CrB-type SrGe(001) in Cmcm, 14.5 Å thick film by vdW-DF3-opt2 => DOS near EF (about ±0.2 eV) 0.261 states/eV per atom
SrNi2P2(100) in I4/mmm, 11.7 Å thick film by r2SCAN => DOS near EF (about ±0.2 eV) 0.629 states/eV per atom
VPd2NiGe2(100) in P2_1/m, 18.6 Å thick film by HSE06 => DOS near EF (about ±0.2 eV) 0.419 states/eV per atom
Ag2Al(100) in P4/nmm, 7.1 Å thick film by r2SCAN+SOC (remark: doubtful) => DOS near EF (about ±0.2 eV) 0.398 states/eV per atom
BaRu2Ge2(100) in Fddd, 11.0 Å thick film by r2SCAN+SOC => DOS near EF (about ±0.2 eV) 0.574 states/eV per atom
YMnSiN in P4/nmm, (100) surface, 5.4 Å film by PBEsol => DOS near EF (about ±0.2 eV) 0.619 states/eV per atom, electron spin polarization in an energy window around EF -5.74 %, maximum atom-resolved spin moment 2.421 μ_B
HoAu2 in I4/mmm by PBEsol+SOC (remark: doubtful) => DOS near EF (about ±0.2 eV) 1.381 states/eV per atom
Co3Si in Cmcm by PBEsol => DOS near EF (about ±0.2 eV) 0.685 states/eV per atom, electron spin polarization in an energy window around EF -33.15 %, maximum atom-resolved spin moment 1.587 μ_B